HSE06//r2SCAN+rVV10 predicts that the reaction HBr(g) → HBr(surface, split or whole) on α-Al2O3(0001) following HBr adsorption on the bare surface to θ = 2.9 nm⁻² (A = 1.37 nm² per surface cell) (remark: not checked against measurements) has a mean reaction energy (from zero up to this coverage) of -1.95 eV and a mean reaction energy (from 0.7 per nm² up to this coverage) of -1.92 eV.
rev-vdW-DF2//r2SCAN+rVV10 predicts that the reaction F(g) → F(surface) on aluminum (100) surface, bare before adsorption, with 3.1 × 10¹⁴ F atoms/cm² adsorbed (A = 1.27 nm² per surface cell) (remark: r2SCAN+rVV10 missed its lab check; a rebuilt layer, which a real surface needn't reach) has a mean reaction energy (from zero up to this coverage) of -5.62 eV.
r2SCAN+rVV10 gives the reaction H2O(g) → O(surface) + H2(g) on initially bare Cu(100), after adsorbing 11.8 O per nm² (1.01 nm² cell) (remark: this method missed its lab check; a rebuilt layer, which a real surface needn't reach) a mean reaction energy (from zero up to this coverage) of 0.75 eV.
HSE06//r2SCAN+rVV10 gives the reaction H(surface) + 1/2 Cl2(g) → Cl(surface) + 1/2 H2(g) on mixed H/Cl-terminated Si(110), made from the one-H-per-top-Si-atom surface by replacing 2.4 H per nm² with Cl (A = 1.25 nm² per surface cell) (remark: r2SCAN+rVV10 missed its lab check on metals) a mean reaction energy (from zero up to this coverage) of -1.59 eV.
rev-vdW-DF2//r2SCAN+rVV10 predicts that the reaction Br(g) → Br(surface) on ruthenium (0001) surface, bare before adsorption, with 7.9 × 10¹⁴ Br atoms/cm² adsorbed (A = 0.76 nm² per surface cell) (remark: r2SCAN+rVV10 missed its lab check) has a mean reaction energy (from zero up to this coverage) of -3.25 eV.
rev-vdW-DF2//r2SCAN+rVV10 predicts that the reaction N(surface) + 3 HCl(g) → 3 Cl(surface) + NH3(g) on initially bare β-Si3N4(10-10), after replacing 3.0 N per nm² by 3 Cl each (1.32 nm² cell) (remark: not checked against measurements; a rebuilt layer, which a real surface needn't reach; this coverage is unstable against its neighbours, or a lower structure was missed) has a mean reaction energy (from zero up to this coverage) of -3.80 eV and a mean reaction energy (from 2.3 per nm² up to this coverage) of -1.29 eV.
r2SCAN+rVV10 predicts that the reaction HCl(g) → HCl(surface, split or whole) on HCl/hydroxylated m-HfO2(001), θ(HCl) = 3.8 nm⁻², bridging OH before adsorption 7.6 nm⁻² (A = 1.05 nm² per surface cell) (remark: not checked against measurements) has a mean reaction energy (from zero up to this coverage) of -1.60 eV and a mean reaction energy (from 1.9 per nm² up to this coverage) of -1.45 eV.
rev-vdW-DF2//r2SCAN+rVV10 predicts that the reaction F(g) → F(surface) on initially bare AlN(10-10), after adsorbing 6.5 F per nm² (0.93 nm² cell) (remark: not checked against measurements; a rebuilt layer, which a real surface needn't reach) has a mean reaction energy (from zero up to this coverage) of -5.37 eV.